DFT results

crystal; symmetry; functional; result
rhombohedral SrMn(SO4)2; #148; r2SCAN+U; "band gap pressure coefficient 37.5 meV/GPa; theoretical volume deformation potential of the band gap aV -2.35 eV; theoretical slope of the minimum direct gap vs. ln(V/V0) -2.54 eV; d(log moment)/d(log volume) 0.00; bulk modulus 62.8 GPa"
cubic Ag3Sn2Si3P6; #217; r²SCAN; energy separation between the two highest valence bands 1.16 eV
rhombohedral Ca4Ag3In; #166; r²SCAN; "avg. Bader vol. (Ca) 15.2 Å³; avg. Bader vol. (Ag) 35.2 Å³; avg. Bader vol. (In) 40.4 Å³"
melilite-type SrGdAl3O7; #35; r²SCAN; "formation energy relative to the convex hull 11 meV/atom; E_coh 6.46 eV atom⁻¹; mass per unit volume 4.63 g/cc"
rhombohedral Mg2TaVO6; #146; r2SCAN+U; "Pugh ratio (K/G) 2.22; longitudinal elastic wave velocity (vl) 7.15 km/s; transverse speed of sound 3.79 km/s; mean sound speed 4.24 km/s; characteristic Debye temperature Θ 575 K; minimum lattice contribution to the thermal conductivity 1.7 W/m·K"
monoclinic KLiCeS3; #11; r2SCAN+rVV10; energy separation between the two highest valence bands 0.13 eV
trigonal TbYCu2O4; #164; r²SCAN; volume per atom 15 Å^3/atom
tetragonal Ca2ZnIn8; #123; r²SCAN; "unscreened Drude plasma frequency ħω_p 5.92 eV; smallest principal Drude plasma energy ħω_p 5.46 eV; energy of the lowest-lying plasmon 11.33 eV; Q_LSP (−ε′/ε″) at 633 nm 1.5; αs (opaque sample) 19 %; light transmittance τv of a 10 nm layer 21 %"
BaGeO3; P212121; HSE06; "theoretical direct band gap 5.55 eV; theoretical energy gap including spin-orbit interaction 5.49 eV"
orthorhombic Na2CoS2; #72; r²SCAN; "second-order elastic constant C44 14.7 GPa; second-order elastic constant C55 22.3 GPa; second-order elastic constant C66 17.0 GPa"
monoclinic K3Sr2UTe6; #12; r2SCAN+rVV10; "occupation n_3p per K atom 6.0; occupied K 3p band centre relative to the VBM -13.26 eV; occupation n_6d per U atom 2.6; occupation n_5f per U atom 2.9; occupied U 5f band centre relative to the VBM -0.44 eV; occupation n_5s per Te atom 1.8"
triclinic C26H27NO4; #1; r2SCAN+rVV10; "effective mass of holes in a direction inclined at 23° to [110] 26 m₀; effective mass of holes in a direction inclined at 7° to [1−10] 40 m₀"